DFT results

PtRhCo2 (R-3m) / PBEsol / density of states within about 0.2 eV of the Fermi level 1.279 states/eV per atom / mean Fermi velocity 3.311 10⁵ m/s / spin polarisation near the Fermi level -39.88 % / largest spin moment on one atom 1.851 μB
trigonal SnCuAuPd3 (#156) / PBE / density of states within about 0.2 eV of the Fermi level 0.405 states/eV per atom / Drude plasma energy (mean over directions) 5.578 eV / Drude plasma energy (in the basal plane) 5.983 eV / Drude plasma energy (along c) 4.661 eV / resistivity times mean free path, ρλ (mean over directions) 11.14 10⁻¹⁶ Ω m² / resistivity times mean free path, ρλ (in the basal plane) 9.956 10⁻¹⁶ Ω m²
rhombohedral Ag4SrAsSb (#160), -2.4% [0001] uniaxial strain, lateral dimensions fixed / PBE+D4 / density of states within about 0.2 eV of the Fermi level 0.140 states/eV per atom / energy relative to the unstrained cell 3.382 meV/atom / uniaxial stress, positive in tension -2.177 GPa
CdSn3O4 (Pmm2), at 4.5 GPa / r2SCAN+D3(BJ) (remark: doubtful) / density of states within about 0.2 eV of the Fermi level 0.085 states/eV per atom
monoclinic ordered Sn0.3Ge0.4Si0.3 (#8) / optB88-vdW / density of states within about 0.2 eV of the Fermi level 0.061 states/eV per atom
tetragonal Sn5Au2 (#139), at p = 8 GPa / PBE / density of states within about 0.2 eV of the Fermi level 0.480 states/eV per atom
hexagonal Sn2Ag3Au3 (#187) / revTPSS / density of states within about 0.2 eV of the Fermi level 0.258 states/eV per atom
ReFeAs (P-62m), at 5 GPa / PBEsol / density of states within about 0.2 eV of the Fermi level 0.716 states/eV per atom / spin polarisation near the Fermi level 22.19 % / largest spin moment on one atom 0.312 μB
hcp Ru (P63/mmc), +1.5% biaxial strain in the (10-10) plane / rSCAN / density of states within about 0.2 eV of the Fermi level 0.816 states/eV per atom / mean Fermi velocity 6.495 10⁵ m/s
hexagonal AsVSe4 (#187) / LDA / density of states within about 0.2 eV of the Fermi level 0.460 states/eV per atom / spin polarisation near the Fermi level -17.95 % / largest spin moment on one atom 0.945 μB
MnFePd6 (P4/mmm) / optB86b-vdW / density of states within about 0.2 eV of the Fermi level 0.737 states/eV per atom / spin polarisation near the Fermi level -11.80 % / largest spin moment on one atom 3.794 μB
monoclinic Pt2CoRh (#12), -1% [001] uniaxial strain / PBE / density of states within about 0.2 eV of the Fermi level 1.362 states/eV per atom / mean Fermi velocity 3.070 10⁵ m/s / spin polarisation near the Fermi level -17.66 % / largest spin moment on one atom 1.988 μB
trigonal CSi5 (#156) / PBEsol / density of states within about 0.2 eV of the Fermi level 0.133 states/eV per atom
tetragonal Hg2BaPAs (#99) / r2SCAN / density of states within about 0.2 eV of the Fermi level 0.102 states/eV per atom
GeC (P-6m2) / GFN1-xTB (tight binding) / density of states within about 0.2 eV of the Fermi level 0.519 states/eV per atom / mean Fermi velocity 6.729 10⁵ m/s / energy relative to the Cm structure 1094 meV/atom
FeB-type YCu (Pnma) / PBE / density of states within about 0.2 eV of the Fermi level 0.679 states/eV per atom
tetragonal PbSiGe2 (#115), constrained to the SnSiGe2 lattice / PBE (remark: doubtful) / density of states within about 0.2 eV of the Fermi level 0.070 states/eV per atom
orthorhombic SnCd3S4 (#65) / r2SCAN / density of states within about 0.2 eV of the Fermi level 0.112 states/eV per atom
MoNbS4 (P-6m2), +1.2% biaxial strain in the (0001) plane / LDA / density of states within about 0.2 eV of the Fermi level 0.435 states/eV per atom / energy relative to the unstrained cell 4.015 meV/atom / mean in-plane stress, positive in tension 3.164 GPa
orthorhombic NbTiSi4 (#22), (010) biaxial strain, ε = -3.6% / PBE / density of states within about 0.2 eV of the Fermi level 0.267 states/eV per atom / energy relative to the unstrained cell 61.24 meV/atom / mean in-plane stress, positive in tension -20.03 GPa
orthorhombic ordered Sn0.25Si0.75 (#51), +4.5% [010] uniaxial strain / WC (remark: doubtful: the k-mesh, or the interpolation on it, may be too coarse) / density of states within about 0.2 eV of the Fermi level 0.162 states/eV per atom
full-Heusler AlFeCo2 / PBE (remark: doubtful) / density of states within about 0.2 eV of the Fermi level 0.271 states/eV per atom / spin polarisation near the Fermi level 53.43 %
cubic Al2CoIr (#225) / r2SCAN / density of states within about 0.2 eV of the Fermi level 0.355 states/eV per atom / mean Fermi velocity 3.520 10⁵ m/s
rhombohedral Al2CS (#166), +1% [1-100] uniaxial strain / PBE / density of states within about 0.2 eV of the Fermi level 0.036 states/eV per atom / energy relative to the unstrained cell 1.184 meV/atom / uniaxial stress, positive in tension 3.144 GPa